DFT results

1. Cu self-adatom on Cu(111) with 25 at.% Au in the outermost layer: transition-state theory on RPBE with r2SCAN+rVV10's prefactor (remark: not checked against measurements; the added element's arrangement is assumed) rate per path of hopping in the easiest direction (25 °C) 5.4e+08 s⁻¹, rate per path of hopping in the easiest direction (100 °C) 2.8e+09 s⁻¹, rate per path of hopping in the easiest direction (250 °C) 1.8e+10 s⁻¹, rate per path of hopping in the easiest direction (400 °C) 5e+10 s⁻¹
2. Au adatom on Ru(0001): transition-state theory on r2SCAN+rVV10 (remark: this method missed its lab check on barriers; the program warned about an electronic state) rate per path of hopping in the easiest direction (25 °C) 1.4e+10 s⁻¹, rate per path of hopping in the easiest direction (100 °C) 3.3e+10 s⁻¹